DFT results

We ran rVV10 on a sheet of NbTe5 (Cmcm, no. 63) (layer count 2) and found that its DOS within ~0.2 eV of EF is 0.508 states/eV per atom. We ran r2SCAN on the Ta2NbSi2(100) surface (P4/mbm, no. 127) (13.4 Å thick) and found that its DOS within ~0.2 eV of EF is 0.548 states/eV per atom. When the (001) surface of TaNb4Se2S2 (C2/m) (20.8 Å film) is calculated with r2SCAN, the DOS within ~0.2 eV of EF is 0.456 states/eV per atom. When the Sc6PAs5(010) surface (C2/m, no. 12) (17.1 Å thick) is calculated with r2SCAN, the DOS within ~0.2 eV of EF is 0.167 states/eV per atom.